Computed values

At the MACE-MPA-0 (machine-learned potential) level, tetragonal IrPt4 (space group I4/m) (uniaxial strain ∥ [110]: -2%) shows a volume per atom of 15.3 Å3/atom.

At the PET-OMat-S (machine-learned potential) level, monoclinic GaIn3As3Sb (space group Cm) (remark: without LO-TO splitting) shows a highest-frequency Γ mode without LO–TO splitting of 229 1/cm.

According to LDA (VWN), orthorhombic Sc3CuGaAl2Ge2 (space group Amm2) has a near-Fermi-level density of states (DOS, window half-width ≈ 0.2 eV) of 0.519 states/eV per atom.

At the SCAN+rVV10 level, In2Ga5P3As4 (space group R3m) shows a me* of 0.06 m_e.

At the GGA-PBEsol level, monoclinic Fr2Au6SeS3 (space group Cm) shows a heat of formation of -0.42 eV atom⁻¹.

According to PBEsol+DMFT, monoclinic SnFe2I6 (space group C2/m) has a largest local d moment surviving at long times in the paramagnet of 3.887 μ_B and an instantaneous d-shell moment (maximum over sites) of 3.903 μ_B.

According to r²SCAN, Zr2NbMoC3 (space group R3m) has a calculated density of 7.359 g/cm3, a mean NN distance of 2.231 Å, a cell parameter a of 3.184 Å, a unit-cell edge length c of 31.39 Å and an average distance from the Zr site to its first coordination shell of 2.306 Å.

According to GGA-PBEsol, rhombohedral NaCeS2 (space group R-3m) (fixed NaCeSe2 cell) (remark: without LO-TO splitting) has a highest-frequency Γ mode without LO–TO splitting of 223 1/cm.

At the HSE06+D3(BJ) level, rhombohedral TiSn2S3Se3 (space group R3) shows a heat of formation of -0.76 eV atom⁻¹.

According to GGA-PBEsol, tetragonal AgLaCoAl2 (space group P4/mmm) has a lowest q = 0 optical phonon frequency ν_opt (minus sign if imaginary) of -62.37 1/cm.

At the HSE06+D3(BJ) level, rhombohedral C5P4 (space group R3c) (at a pressure of 1.5 GPa) shows a volume per atom of 17.8 Å3/atom.

At the r²SCAN level, orthorhombic HfZr2TiN4 (space group Pmmm) shows a near-Fermi-level density of states (DOS, window half-width ≈ 0.2 eV) of 0.345 states/eV per atom.